First-principles data

* ordered In<sub>0.5</sub>Ga<sub>0.5</sub>As in C2, monoclinic, (100) surface plane, 14.8 Å film: GGA-PBE average nearest-neighbor distance ⟨d<sub>NN</sub>⟩ 2.534 Å, slab thickness between the outermost nuclei 13.37 Å, shortest nearest-neighbor distance 2.467 Å
* BiBr<sub>3</sub> in P-31m, trigonal, 2D form, 2 layers: PBE+D3(BJ) average nearest-neighbor distance ⟨d<sub>NN</sub>⟩ 2.890 Å, thickness excluding van der Waals radii 9.785 Å, mean interlayer distance 6.438 Å
* Cd<sub>2</sub>Mn<sub>3</sub>Te<sub>5</sub> in R3m, rhombohedral, (11-20) surface plane, 4.5 Å film: GGA-PBEsol (remark: not the ground state) average nearest-neighbor distance ⟨d<sub>NN</sub>⟩ 2.662 Å, slab thickness between the outermost nuclei 2.886 Å, shortest nearest-neighbor distance 2.637 Å
* tetragonal LaNbO<sub>4</sub>, (001) surface plane, 5.9 Å film: GGA-PBE average nearest-neighbor distance ⟨d<sub>NN</sub>⟩ 1.950 Å, slab thickness between the outermost nuclei 4.675 Å, shortest nearest-neighbor distance 1.830 Å
* WSSe in R3m, rhombohedral, 2D form, 3 layers: PBE+D3(BJ) average nearest-neighbor distance ⟨d<sub>NN</sub>⟩ 2.454 Å, thickness excluding van der Waals radii 15.68 Å, mean interlayer distance 6.206 Å
* NbSi<sub>2</sub>, film with its surfaces parallel to the (0001) planes, about 9 Å thick, with Cr for the outermost Nb: GGA-PBEsol average nearest-neighbor distance ⟨d<sub>NN</sub>⟩ 2.496 Å, thickness excluding van der Waals radii 6.577 Å, nearest-neighbor distance between a substituted site and the rest of the film 2.422 Å
* RhCoAl<sub>2</sub> in P4/mmm, tetragonal, (110) surface plane, 8.3 Å film: GGA-PBE average nearest-neighbor distance ⟨d<sub>NN</sub>⟩ 2.477 Å, slab thickness between the outermost nuclei 6.341 Å, shortest nearest-neighbor distance 2.403 Å
* AgCuS in Pnma, orthorhombic, (010) surface plane, 4.0 Å film: r²SCAN average nearest-neighbor distance ⟨d<sub>NN</sub>⟩ 2.236 Å, slab thickness between the outermost nuclei 3.102 Å, shortest nearest-neighbor distance 2.159 Å
* GeBiSbTeSe3, sheet: GGA-PBE average nearest-neighbor distance ⟨d<sub>NN</sub>⟩ 2.872 Å, thickness excluding van der Waals radii 10.49 Å, unit-cell parameter a 4.155 Å, mean Te–neighbor distance (3 nearest neighbors) 2.982 Å, mean Se–neighbor distance (3 nearest neighbors) 2.854 Å
* AgIn in C2/m, (100) surface, 7.2 Å film: r²SCAN average nearest-neighbor distance ⟨d<sub>NN</sub>⟩ 2.935 Å, slab thickness between the outermost nuclei 5.229 Å, shortest nearest-neighbor distance 2.866 Å
* ordered AlAs<sub>0.5</sub>P<sub>0.5</sub> in P3m1, trigonal, (11-20) surface plane, 7.9 Å film: GGA-PBE average nearest-neighbor distance ⟨d<sub>NN</sub>⟩ 2.374 Å, slab thickness between the outermost nuclei 6.577 Å, shortest nearest-neighbor distance 2.322 Å
* BaSrZr<sub>2</sub>O<sub>6</sub> in P4/mmm, tetragonal: GGA-PBEsol (remark: doubtful) average nearest-neighbor distance ⟨d<sub>NN</sub>⟩ 2.246 Å, unit-cell parameter a 5.873 Å